Simulation summary

r2SCAN meta-GGA predicts that tetragonal Ti₂ZrCo₃ in P4/mmm has a lowest optical phonon frequency at Γ (imaginary shown as negative) of 90.14 1/cm.
r2SCAN meta-GGA predicts that monoclinic Zr₃W₃C₅ in Cm ((001)-plane biaxial strain: +2%, cell clamped out of plane) has a density of states within about 0.4 eV of the Fermi energy of 0.377 states/eV per atom, a strain energy of 15.56 meV atom⁻¹ and a mean in-plane normal stress in the tension-positive convention of 9.623 GPa.